Calculated properties

Within optB88-vdW//r²SCAN+rVV10, the reaction N-H* + MoO2Cl2 → N-MoOCl2(OH)* on θ-TaN(0001), with a full layer of NH in the places of the next N (0.89 nm² cell) (remark: r2SCAN+rVV10 missed its lab check on barriers; crowded by its periodic images; its electronic state is in doubt; the adsorbed molecule is an ion) is found to have an activation energy Ea referenced to the adsorbed state of 1.05 eV.
Within ωB97M-V//r²SCAN+rVV10, the reaction Mo(NMe2)3* + H2 → MoH(NMe2)2* + HNMe2 (with further changes of bonds) on hydroxylated monoclinic ZrO2(-111), with 4.5 bridging OH per nm², carrying the product of O-H* + Mo(NMe2)4 → O-Mo(NMe2)3* + HNMe2 (simulation cell cross-section 1.33 nm²) (remark: not checked against measurements; a barrierless path may exist; a bond of the adsorbed molecule is much longer than in the gas; includes a rearrangement of the surface; the precursor's own reaction is doubtful) is found to have an activation energy Ea referenced to the adsorbed state of 0.72 eV.
Within HSE06-D3(BJ)//r²SCAN+rVV10, the reaction HfCl4 → HfCl3* + Cl* on amorphous HfO2 with 6.7 F per nm² (1.19 nm² cell) (remark: r2SCAN+rVV10 missed its lab check on barriers; a lower path may exist; an unconfirmed saddle; includes a rearrangement of the surface; one patch of a glass that a learned potential made; the saddle may be that of another motion; the slab has a lower form) is found to have an activation energy Ea referenced to the adsorbed state of 0.56 eV.
Within r²SCAN+rVV10, the reaction O-H* + Mo(NtBu)2(NMe2)2 → O-Mo(NtBu)(NHtBu)(NMe2)2* (Mo(NtBu)2(NMe2)2 = bis(tert-butylimido)bis(dimethylamido)molybdenum) on disordered RuO2 layer on Ru(0001), with 3.8 OH per nm² (a model of ruthenium's native oxide) (1.57 nm² cell) (remark: this method missed its lab check on barriers; a structure isn't fully relaxed; includes a change of the surface's moments; its electronic state is in doubt; one patch of a glass that a learned potential made) is found to have an activation energy Ea referenced to the adsorbed state of 1.17 eV.
Within r²SCAN+rVV10, the reaction C2H5S* + H2 → C2H6S + H* at a full inhibitor layer of diethyl sulfide (bound by Et2S → C2H5S* + C2H5*; 2.5 per nm²) on clean Ru(0001) (simulation cell cross-section 1.57 nm²) (remark: this method missed its lab check on layers' densities and losses; a bond of the adsorbed molecule is much longer than in the gas; the reference surface relaxed to a lower form) is found to have an activation energy Ea referenced to the adsorbed state of 1.42 eV.
The reaction SiMe2(C2H4CF3)(NMe2) → C7H15F3NSi* + H* (by C-H scission, on the surface's metal atoms; SiMe2(C2H4CF3)(NMe2) = (dimethylamino)dimethyl(3,3,3-trifluoropropyl)silane) on clean (100)-oriented TiN surface (simulation cell cross-section 1.16 nm²) was studied in rev-vdW-DF2//r²SCAN+rVV10 (remark: r2SCAN+rVV10 missed its lab check on barriers), where its activation energy Ea referenced to the adsorbed state equals 1.53 eV and its transition-state energy relative to the separated reactants equals 0.43 eV.
Within rev-vdW-DF2//r²SCAN+rVV10, the reaction C5H14NSi* → CH2* + C4H12NSi* at a full inhibitor layer of (dimethylamino)trimethylsilane (bound by SiMe3(NMe2) → SiC5H14N* + ½ H2; 1.9 per nm²) on clean Cu(110) (simulation cell cross-section 1.08 nm²) (remark: r2SCAN+rVV10 missed its lab check on layers' densities and losses; the saddle may be that of another motion) is found to have an activation energy (E_act) of 1.36 eV.
Within rev-vdW-DF2//r²SCAN+rVV10, the reaction [C6H5N]H* + MoO2(acac)2 → [C6H5N]MoO2(acac)* + Hacac (MoO2(acac)2 = bis(acetylacetonato)dioxomolybdenum) at a full inhibitor layer of aniline (bound by aniline + OH* → C6H6N* + H2O; 4.5 per nm²) on amorphous Al2O3 with 7.2×10¹⁴ OH/cm² (simulation cell cross-section 1.11 nm²) (remark: not checked against measurements; crowded by its periodic images; from a constrained structure, not a true saddle; one patch of a glass that a learned potential made; the slab has a lower form) is found to have an activation energy Ea referenced to the adsorbed state of 4.84 eV.
Within r²SCAN+rVV10, the reaction CoCp(CO)2 → C7H4CoO2* + H* (by C-H scission; CoCp(CO)2 = dicarbonyl(cyclopentadienyl)cobalt) on clean Co(0001) (simulation cell cross-section 0.84 nm²) (remark: this method missed its lab check on barriers) is found to have an activation energy Ea referenced to the adsorbed state of 0.96 eV and a transition-state energy relative to the separated reactants of -1.76 eV.
The reaction C8H20NSi* → CH2* + C7H18NSi* at a full inhibitor layer of (tert-butyl)(dimethylamino)dimethylsilane (bound by SiMe2(tBu)(NMe2) → SiC8H20N* + ½ H2; 2.0 per nm²) on clean W(110) (simulation cell cross-section 1.48 nm²) was studied in rev-vdW-DF2//r²SCAN+rVV10 (remark: r2SCAN+rVV10 missed its lab check on layers' densities and losses), where its activation energy (E_act) equals 0.45 eV.
Within r²SCAN+rVV10, the reaction Hf(NEtMe)4 → Hf(NEtMe)3* + NEtMe* (opening one of the surface's Si-O bonds; Hf(NEtMe)4 = tetrakis(ethylmethylamido)hafnium) on a-SiO2 with a Si-CH3 coverage of 4.1 nm⁻² (simulation cell cross-section 1.45 nm²) (remark: this method missed its lab check on barriers; a lower path may exist; may include the release of crowding strain; one patch of a glass that a learned potential made; the saddle covers only part of the step; the slab may have a lower form) is found to have an activation energy Ea referenced to the adsorbed state of 1.61 eV and a transition-state energy relative to the separated reactants of 0.75 eV.
The reaction MoCl5 → MoCl5* (in which the surface's O-H bond parts) on GaN(0001) with θ(OH) = 0.75 and θ(H2O) = 0.25 per top-layer Ga atom (simulation cell cross-section 1.05 nm²) was studied in HSE06-D3(BJ)//r²SCAN+rVV10 (remark: r2SCAN+rVV10 missed its lab check on barriers; a lower, reacted state exists; from a constrained structure, not a true saddle; includes a surface proton's move; the polar slab has an unscreened field; the slab has a lower form), where its activation energy Ea referenced to the adsorbed state equals 1.63 eV.
Within rev-vdW-DF2//r²SCAN+rVV10, the reaction Si-H* + GeCl4 → Si-GeCl3* + HCl on Si0.5Ge0.5(100)-(2×1):H (1 H per dimer atom) (simulation cell cross-section 1.22 nm²) (remark: r2SCAN+rVV10 missed its lab check on barriers; one random arrangement of the alloy; other bonds change too) is found to have an activation energy Ea referenced to the adsorbed state of 1.42 eV and a transition-state energy relative to the separated reactants of 1.10 eV.
The reaction Si-H* + MoCl5 → Si-MoCl4* + HCl on Si-H/NH-terminated β-Si3N4(0001) (6.0 and 6.0 nm⁻², respectively) (simulation cell cross-section 1.50 nm²) was studied in r²SCAN+rVV10 (remark: this method missed its lab check on barriers; an approximate top, which may be no true saddle; includes a rearrangement of the surface; the adsorbed molecule has a nearly broken bond), where its activation energy Ea referenced to the adsorbed state equals 1.60 eV.
Within optB88-vdW//r²SCAN+rVV10, the reaction O-H* + HfCp(NMe2)3 → O-Hf(C5H5)(NMe2)2* + HNMe2 (HfCp(NMe2)3 = (cyclopentadienyl)tris(dimethylamido)hafnium) on Si(100)(2×1) saturated with one OH/H pair per dimer (all OH on one side of the row) (simulation cell cross-section 1.18 nm²) (remark: r2SCAN+rVV10 missed its lab check on barriers) is found to have an activation energy Ea referenced to the adsorbed state of 0.01 eV and a transition-state energy relative to the separated reactants of -1.13 eV.
Within ωB97M-V//r²SCAN+rVV10, the reaction Ru(dmbd)(CO)3 → Ru(dmbd)(CO)2* + CO (Ru(dmbd)(CO)3 = tricarbonyl(2,3-dimethylbutadiene)ruthenium) on (0001)-oriented 4H-SiC whose topmost Si atoms each carry one OH (simulation cell cross-section 0.98 nm²) (remark: r2SCAN+rVV10 missed its lab check on barriers; from a constrained structure, not a true saddle; on the hexagonally stacked one of this polytype's two terraces) is found to have an activation energy Ea referenced to the adsorbed state of 1.94 eV and a transition-state energy relative to the separated reactants of 1.28 eV.
Within optB88-vdW//r²SCAN+rVV10, the reaction Mo(PhEt)* + H2 → MoH(PhEt·H)* on AlN(0001), with NH2 on three in four of the top Al atoms and NH3 on the rest, carrying the product of Mo(PhEt)2 → Mo(PhEt)* + PhEt (simulation cell cross-section 1.00 nm²) (remark: not checked against measurements; a higher saddle may lie on the way; a lower path may exist; its electronic state is in doubt; the adsorbed and transition states count from slightly different forms of the surface; the polar slab has an unscreened field; the precursor's own reaction is doubtful; the reference surface relaxed to a lower form) is found to have an activation energy Ea referenced to the adsorbed state of 0.79 eV.
Within rev-vdW-DF2//r²SCAN+rVV10, the reaction Si2H6 → SiH3* + SiH3* on 2×1-reconstructed Ge(100) with both atoms of each dimer terminated by one H apiece (simulation cell cross-section 1.28 nm²) (remark: r2SCAN+rVV10 missed its lab check on barriers; a lower path may exist) is found to have an activation energy Ea referenced to the adsorbed state of 2.29 eV and a transition-state energy relative to the separated reactants of 1.95 eV.
Within r²SCAN+rVV10, the reaction Ru(PhEt)* + H2 → Ru(H2)* + PhEt on amorphous MoO3 with 4.1 OH per nm² (a model of molybdenum's native oxide), carrying the product of Ru(PhEt)(Et-chd) → Ru(PhEt)* + Et-chd (1.46 nm² cell) (remark: not checked against measurements; a lower path may exist; a structure isn't fully relaxed; from a constrained structure, not a true saddle; includes a rearrangement of the surface; its electronic state is in doubt; one patch of a glass that a learned potential made; the precursor's own reaction is doubtful) is found to have an activation energy Ea referenced to the adsorbed state of 0.85 eV.
Within rev-vdW-DF2//r²SCAN+rVV10, the reaction RuO4 → RuO3* + O* on clean (100)-oriented TiC surface (simulation cell cross-section 1.21 nm²) (remark: r2SCAN+rVV10 missed its lab check on barriers; a structure isn't fully relaxed; its electronic state is in doubt) is found to have an activation energy Ea referenced to the adsorbed state of 1.07 eV and a transition-state energy relative to the separated reactants of -2.85 eV.
Within optB88-vdW//r²SCAN+rVV10, the reaction C7H15F3NSi* → CH2* + C6H13F3NSi* at a full inhibitor layer of (dimethylamino)dimethyl(3,3,3-trifluoropropyl)silane (bound by SiMe2(C2H4CF3)(NMe2) → SiC7H15NF3* + ½ H2; 2.0 per nm²) on clean Mo(110) (simulation cell cross-section 1.54 nm²) (remark: r2SCAN+rVV10 missed its lab check on layers' densities and losses; the reference surface relaxed to a lower form) is found to have an activation energy (E_act) of 0.40 eV.
The reaction Mo(PhEt)2 → C16H19Mo* + H* (by C-H scission; Mo(PhEt)2 = bis(ethylbenzene)molybdenum) on clean (001) surface of C54-type TiSi2 (simulation cell cross-section 1.57 nm²) was studied in optB88-vdW//r²SCAN+rVV10 (remark: r2SCAN+rVV10 missed its lab check on barriers; a higher saddle may lie on the way; crowded by its periodic images; the adsorbed molecule has a nearly broken bond; the slab has a lower form), where its activation energy Ea referenced to the adsorbed state equals 0.32 eV.